monoclinic GaW3Si5 in C2 by DFT (r2SCAN) -> formation enthalpy -0.22 eV per atom
NdCdAsO in R-3m by hybrid DFT (HSE06) (remark: 4f levels left out) -> calculated energy gap 1.39 eV
SrCa3O4 in Pm-3m by TDDFT on the F centre (PBE0, in an embedded cluster) -> mean F-center absorption energy (TDDFT) 3.65 eV, lowest F-center absorption energy (TDDFT) 3.65 eV, splitting of the F-center band components at the TD-DFT level 0.00 eV
orthorhombic Pt7PbBa16O24 in Amm2 by DFT (r2SCAN) -> calculated energy gap 0.53 eV